At the PBEsol+SOC level, VScO₃ (R3c) shows a computed bandgap of 0.0 eV.
At the WC level, AlY₂Si₂ (C2/m) shows a computed bandgap of 0.0 eV.